Within r2SCAN+rVV10 shifted to the HSE06 gap, Fr2CaAt4 [I4/mmm] is found to have a long-wavelength limit of the optical refractive index n_∞ of 1.91, a high-frequency dielectric constant of 3.64, an index of refraction at 589 nm of 1.98, a double refraction at long wavelengths of 0.007, an optical anisotropy Δn (589 nm) of 0.006 and a V-number of 18. Li3TcH7 [P1] was studied in r2SCAN shifted to the HSE06 gap, where its long-wavelength limit of the optical refractive index n_∞ equals 2.16, its high-frequency dielectric constant equals 4.64, its index of refraction at 589 nm equals 2.48, its double refraction at long wavelengths equals 0.153, its optical anisotropy Δn (589 nm) equals 0.371 and its optical absorption edge at 1 μm⁻¹ (direct transitions only) equals 2.11 eV. TlY(CO3)2 [C2/c] was studied in r2SCAN shifted to the HSE06 gap + SOC, where its long-wavelength limit of the optical refractive index n_∞ equals 1.81, its high-frequency dielectric constant equals 3.26, its index of refraction at 589 nm equals 1.83, its double refraction at long wavelengths equals 0.132, its optical anisotropy Δn (589 nm) equals 0.140 and its V-number equals 40. Al2Sn2Se5 [C2/m] was studied in r2SCAN+rVV10 shifted to the HSE06 gap, where its long-wavelength limit of the optical refractive index n_∞ equals 2.97, its high-frequency dielectric constant equals 8.84, its index of refraction at 589 nm equals 3.61, its double refraction at long wavelengths equals 0.625, its optical anisotropy Δn (589 nm) equals 1.179 and its optical absorption edge at 1 μm⁻¹ (direct transitions only) equals 1.48 eV. Within r2SCAN+U shifted to the HSE06 gap, NiV3O8 [C2] is found to have a long-wavelength limit of the optical refractive index n_∞ of 1.90, a high-frequency dielectric constant of 3.62, an index of refraction at 589 nm of 2.06, a double refraction at long wavelengths of 0.058, an optical anisotropy Δn (589 nm) of 0.080 and an optical absorption edge at 1 μm⁻¹ (direct transitions only) of 2.39 eV. CaGa2As2O7 [R32] was studied in r2SCAN shifted to the HSE06 gap, where its long-wavelength limit of the optical refractive index n_∞ equals 1.78, its high-frequency dielectric constant equals 3.16, its index of refraction at 589 nm equals 1.81, its double refraction at long wavelengths equals 0.082, its optical anisotropy Δn (589 nm) equals 0.090 and its V-number equals 36. Within r2SCAN shifted to the HSE06 gap + SOC, TlIBr [I4/mmm] is found to have a long-wavelength limit of the optical refractive index n_∞ of 2.42, a high-frequency dielectric constant of 5.84, an index of refraction at 589 nm of 2.74, a double refraction at long wavelengths of 0.895, an optical anisotropy Δn (589 nm) of 1.402 and an optical absorption edge at 1 μm⁻¹ (direct transitions only) of 2.42 eV. Within r2SCAN+rVV10 shifted to the HSE06 gap, C17H16INO2 [P21] is found to have a long-wavelength limit of the optical refractive index n_∞ of 1.80, a high-frequency dielectric constant of 3.23, an index of refraction at 589 nm of 1.85, a double refraction at long wavelengths of 0.091, an optical anisotropy Δn (589 nm) of 0.095 and a V-number of 19.